r2SCAN on r2SCAN+rVV10 geometries run on clean bixbyite Y2O3(111) surface, surface Y atom (bonded to 5 O, and to O of the adsorbate; 0.8 Å below the adsorbate-free surface's top heavy atom; one of 2 alike) beside reacted EtOH (split into C2H5O (on Y) and H (on O)), 0.52 nm⁻² coverage (remark: other products may be lower) finished: Bader charge of Y (ground state) = 2.23 e, Bader charge of Y (with the core hole, counting its charge) = 2.55 e